Calculated properties

We ran r²SCAN+rVV10 on anatase TiO2 (110) (bulk I41/amd, free-standing slab, 4 cation layers) (no adsorbates) (remark: not checked against measurements) and found that its mean bond distance from surface O to its 2 nearest-neighbor cations is 1.84 angstrom, its mean Bader charge qB of μ_2-O at the surface is -1.08 e, its mean bond distance from surface O to its 3 nearest-neighbor cations is 1.96 angstrom and its mean Bader charge qB of μ_3-O at the surface is -1.16 e.

We ran rev-vdW-DF2 on CH2CHCHC* → CHCHCHC* + H* on Ir(211) (remark: not checked against measurements) and found that its reaction energy for separately adsorbed reactants and products is -0.31 eV.

We ran ωB97M-V//ωB97X-D3(BJ) on the gas-phase dissociation Ru(allyl)I(CO)3⁺ → Ru(allyl)(CO)3 + I⁺ (remark: not checked against measurements; includes a large, rough spin-orbit shift) and found that its energy change on dissociation at 0 K is 4.78 eV.

When SiGe (F-43m) with Ga on 6.25% of the Ge sites (1.5×10²¹ cm⁻³) (ordered alloy, periodic array of neutral dopants, at the undoped r2SCAN lattice, no spin-orbit coupling) is calculated with LAK on r²SCAN geometries (remark: not checked against measurements), the Fermi level position below the valence band maximum of the undoped host at the same hole concentration with a jellium background is 0.440 eV.

When polar orthorhombic (Pca21) Hf0.5Zr0.5O2 with Ti on 12.5% of the cation sites ((111) film at 0% biaxial strain, one quasi-random Hf14Zr14Ti4O64 cell, single domain, axis 1 the long one and 3 along the polarization as counted from fluorite) is calculated with r²SCAN (remark: not checked against measurements), the C44 is 83 GPa, the C55 is 67 GPa and the C66 is 114 GPa.

When wurtzite GaN with Sc on 50% of the cation sites ((0001) film at 0% biaxial strain, one quasi-random Ga24Sc24N48 cell, uniform polarization reversal through the layered hexagonal structure) is calculated with r²SCAN+rVV10, the Ps = ΔP/2 along the c axis is 100.7 μC/cm2, the average anion displacement relative to the cations is 1.024 angstrom and the effective charge per anion over the polarisation reversal path is -3.10 e.

When the reaction CCHCHCHC* → CHCHCHC* + C* on Al-terminated θ-CuAl2(001) is calculated with rev-vdW-DF2 (remark: not checked against measurements), the reaction energy for separately adsorbed reactants and products is 0.67 eV.

We ran r²SCAN+rVV10 on the reaction O-H* + Hf(MeCp)2Me2 → O-Hf(MeCp)2Me* + CH4 (Hf(MeCp)2Me2 = dimethylbis(methylcyclopentadienyl)hafnium) on W native oxide, modeled as a-WO3 with 4.1 OH/nm² (1.46 nm² supercell) (remark: one patch of a glass that a learned potential made) and found that its dTS(H–C) of the bond formed in the reaction is 1.48 angstrom, its dTS(Hf–O) of the bond formed in the reaction is 3.44 angstrom, its O–H separation at the saddle point for the bond that breaks is 1.14 angstrom, its Hf–C separation at the saddle point for the bond that breaks is 2.35 angstrom, its minimum possible magnitude of the transition state's imaginary frequency is 585 1/cm and its zero-point energy correction to the transition-state energy relative to the separated reactants is -0.04 eV.

When the reaction Ni(iPr-amd)2* → Ni(CH3CH(CH3)NC(CH3)NC(CH3)CH3)(iPr-amd)* + H* on Al/Ni-terminated NiAl(110) precovered with 0.6 iPr-amd per nm² (1.64 nm² cell, iPr-amd: N,N'-diisopropylacetamidinate) is calculated with RPBE//rev-vdW-DF2 (remark: the reactant is unbound in this method, so this means little), the forward barrier Ea,fwd, referenced to the adsorbed reactant is 1.75 eV.

We ran one-shot HSE06 on r²SCAN+rVV10 orbitals and geometries on a free-standing (11-20)-cut membrane of corundum-structured Al2O3 (R-3c) comprising 6 cationic layers (H2O adsorbed on both surfaces at 1 per 36 Å² each, indexed to lattice parameters 4.8, 4.8 and 13.0 Å) (remark: this method missed its lab check; sensitive to the arrangement of H; the k-mesh can miss a band edge) and found that its IE from the bulk valence band edge (two-face mean) is 7.83 eV.

When an O atom (bonded to 2 In, 1 Ga and 1 Zn at 1.87 to 2.46 Å) in amorphous indium gallium zinc oxide with an atomic ratio of In:Ga:Zn = 10:1:1 (pristine structure from quench run 1) is calculated with LAK on r²SCAN geometries (remark: such values missed their lab check; a learned potential made the glass), the ¹⁷O NMR quadrupolar coupling parameter C_Q is 3.25 MHz.

We ran r²SCAN ΔSCF on a V(Si)-As(Si) pair in α-quartz SiO2 (space group P3_221, trigonal) (charge -3, atom: O with 1 As at 1.61 Å, 1.6 Å from the defect) (remark: such values missed their lab check; an unsure alignment) and found that its O 1s core-level shift (CLS) referenced to the ideal bulk crystal is -3.72 eV and its initial-state contribution to the O 1s core-level shift relative to the perfect crystal is -2.68 eV.

We ran one-shot HSE06 on r²SCAN+rVV10 orbitals and geometries on a vacuum-separated Hf0.5Zr0.5O2 (101) slab containing 6 cation planes and constructed from the tetragonal structure (space group P42/nmc) (indexed on a 3.6 × 3.6 × 5.2 Å cell, Hf and Zr in alternate planes, bare, doped with 2 N for O and 1 O vacancy per 45 Å² cell, dopants in the middle layers) (remark: not checked against measurements; the doped film is only metastable; the k-mesh can miss a band edge) and found that its ionization energy of the surface with the higher vacuum level is 7.38 eV, its ionization energy (IE) on the side with the lower vacuum energy is 6.88 eV, its E_vac − E_CBM at the surface with the higher vacuum level is 2.66 eV, its EEA on the low-vacuum-level side of the slab is 2.17 eV and its computed VBM–CBM gap (counting any surface states) is 4.72 eV.

We ran r²SCAN on the Σ57 (871)[-111] symmetric tilt grain boundary in fcc Cu (remark: a lower structure may exist; may depend on the cell's size) and found that its d_min(Cu-Cu) is 2.29 angstrom.

We ran PBEsol on the band of the scissor of NH2 bonded to Hf and Si (3 modes per cell) at the reacting site before the step N-HfCl3* + NH3 → N-HfCl2(NH2)* + HCl (earlier: HfCl4 binds at N-H and loses Cl as HCl) on β-Si3N4(0001) covered with NH2 (6.0 nm⁻²) and NH (6.0 nm⁻²) (cell area 1.5 nm²) (remark: such values missed their lab check in r2SCAN+rVV10) and found that its intensity-weighted mean harmonic frequency is 1494 1/cm.

When single Y atom on freestanding 1H-MoS2 monolayer with two adjacent S vacancies in the top S layer is calculated with r²SCAN+rVV10 (remark: not checked against measurements; the top is a crossing of two electronic states), the permeation barrier through the sheet from the upper side, relative to the adsorption site where the atom lands is 5.02 eV and the crossing barrier from the lower face to the upper face, with the landed adatom as initial state is 3.37 eV.

When the HF + bare rutile SnO2(110) system (coverage 0.78 per nm², reacted: split into F (on Sn) and H (on O), 1 F-H bond opened) is calculated with r²SCAN+rVV10, the non-local van der Waals contribution to the adsorption energy is -0.12 eV.

When aluminum atoms randomly occupying iridium lattice sites in Al1 Ir1 (space group Pm-3m, cubic) (6.1 defects per 100 lattice sites, i.e. 12% of the Ir sublattice) is calculated with PBEsol, the typical Ir–Ir NN distance is 2.98 angstrom, the typical nearest-neighbor distance from Ir to Al is 2.56 angstrom and the typical Al–Al NN distance is 2.66 angstrom.

We ran r²SCAN + T-matrix and Boltzmann transport on the Cr(Si) defect in β-SiC (charge state 0, 2 unpaired spins) (remark: this method missed its lab check; leaves out scattering by the defect's spin or reorientation; may not be converged in the phonon mesh) and found that its concentration of defects at which the phonon thermal conductivity at room temperature falls by 10% is 6.7e+18 cm⁻³ and its concentration of defects at which the phonon thermal conductivity at room temperature falls by 50% is 1.6e+20 cm⁻³.

We ran RPBE//rev-vdW-DF2 on B2 RhZn (remark: not checked against measurements) and found that its formation energy is -0.36 eV per atom.

When the gas-phase reaction Ge(NMe2)4 + H2O → Ge(NMe2)3(OH) + HNMe2 is calculated with PBE0-D3(BJ) (remark: not checked against measurements), the reaction enthalpy at 298 K is -20.8 kJ/mol and the entropy of reaction, ΔS_rxn (T = 298 K, P = 1 bar) is 50 J/(mol K).

When the Zn(Si) defect in N2 O1 Si2 (space group Cmc2_1, orthorhombic) (energetically preferred configuration in each charge state) is calculated with DD-r²SCAN (remark: not checked against measurements), the Ω_rel for q = -2 with EF at the valence-band maximum is 14.5 Å³, the charge-state -2 relaxation volume, Fermi level pinned to the conduction band edge is -5.8 Å³, the formation energy shift per percent of tensile biaxial (001) strain, q = -2, at EF = EV is -239 meV/% and the dE_f/dε (uniaxial stress ∥ [100], tensile ε > 0, q = -2, EF = E_VBM) is -132 meV/%.

We ran r²SCAN on the Er(Ga) defect in Ga1 In1 O4 Zn1 (space group R3m, rhombohedral) (remark: this charge state isn't settled) and found that its distance between Er and its nearest neighbor O in the +1 charge state is 2.07 angstrom and its magnitude of the Er displacement from its lattice site for defect charge +1 is 0.01 angstrom.

We ran scalar-relativistic Hartree-Fock on a two-atom system of uncharged As and Pd in free space (lowest electronic state found, unrestricted calculation) (remark: unlike r2SCAN's) and found that its number of spin-up minus spin-down electrons with the atoms 1.6 Å apart is 3 and its number of spin-up minus spin-down electrons with the atoms 1.8 Å apart is 3.

We ran PBEsol on r²SCAN geometries on Ru diffusing by the vacancy mechanism in Rh (space group Fm-3m, cubic) (Rh-site substitutional–vacancy pair, vacancy also on the Rh site) and found that its transition-state ruthenium magnetic moment is 0.0 Bohr magnetons.

When interstitial F at the RuAl(110)/Si-terminated 3C-SiC(111) interface (interfacial solute density of one atom per 1.64 nm², 13:20 surface cells in coincidence at 16.1°, SiC side strained by 0.8% and -1.3%) is calculated with PBEsol (remark: the same calculation in r2SCAN missed its lab check; an idealized interface, with no sites tried inside the SiC; includes a transfer of charge that parted faces wouldn't have), the Rice-Wang ΔW_sep per solute, solute retained on the cleaved SiC surface (< 0 embrittling) is -3.62 eV.

When bulk SiGe (F-43m) in which 1.56% of the silicon sites are occupied by nitrogen (impurity density 3.7×10²⁰ cm⁻³) (ordered alloy, neutral dopants in a periodic supercell, undoped r2SCAN lattice parameters, without SOC) is calculated with TASK on r²SCAN geometries (remark: not checked against measurements), the computed ⟨E⟩ − Ev of the impurity band in the bandgap is 0.57 eV, the computed lower edge of the impurity band (IB) in the bandgap relative to EV is 0.08 eV, the computed maximum energy of the in-gap impurity band (IB), referenced to Ev is 0.74 eV, the fractional occupation of the impurity band in the band gap is 50 %, the projection of the in-gap impurity band onto the N atom is 14 % and the degree of localisation of the in-gap impurity band on the atoms neighbouring N is 38 %.

We ran r²SCAN on the V(In) defect in cubic In2O3 (energetically preferred configuration in each charge state) (remark: the supercell may bias an open shell's anisotropy; not checked against measurements) and found that its min. slope of formation energy vs. (001) biaxial tensile strain across orientational variants of the defect, charge 0 is -58 meV/%, its maximum dE_f/dε over defect orientations for biaxial tensile strain in the (001) plane, charge state 0 is 11 meV/%, its lowest slope of formation energy vs. tensile strain among defect orientations, uniaxial stress along [110], charge 0 is -57 meV/% and its highest slope of formation energy vs. tensile strain among defect orientations, uniaxial stress along [110], charge 0 is 65 meV/%.

When the splitting of an adsorbed N2 molecule into 2 N adatoms on Ru(10-11) is calculated with harmonic transition-state theory on optB88-vdW//rev-vdW-DF2 (remark: the same calculation in rev-vdW-DF2 missed its lab check on barriers), the log10(kf/s⁻¹) at 200 °C is 4.4, the log10(kf/s⁻¹) at 300 °C is 5.9, the log10(kf/s⁻¹) at 400 °C is 7.0, the base-10 logarithm of the per-site reverse rate constant in s⁻¹ at 300 °C and unit coverages is -6.5 and the log₁₀ of the surface reaction probability per collision from the gas phase at 300 °C is -3.6.

We ran TASK on substitutional silicon on the carbon site in the vicinity of the polar-face 4H-SiC/SiO2 interface (4H-SiC(0001)/SiO2, Si face, interface 1, 3.8 Å inside the SiC, site coordination 4 Si) (remark: one site in one model; the same calculation in HSE06 missed its lab check) and found that its (+1/0) charge transition level above the VBM of 4H-SiC is 0.03 eV.

We ran PBE0-D3(BJ)//ωB97X-D3(BJ) on the TiI3 + CH3I abstraction channel of the gas-phase TiI4 + CH3 reaction (remark: the same calculation in ωB97M-V missed its lab check on transition metals' reaction enthalpies) and found that its enthalpy of reaction at 298 K is -8.6 kJ/mol.

We ran CCSD(T)//ωB97X-D3(BJ) on the reaction AsOBr2(g) → AsBr2(g) + O(g) (remark: not checked against measurements) and found that its bond dissociation energy D_0 is 3.37 eV.